Computed values

- β-ZrF4(100) with one extra ZrF4 unit, ligand transfer F* + AlCl(CH3)2 → Cl* + AlF(CH3)2, which hands Cl to the added Zr atom (originally bonded to 6 F; already with 1 Cl in place of as many F), periodic surface cell, 1.54 nm² in area: r²SCAN+rVV10 product-state length of the new Cl-Zr bond 2.34 angstrom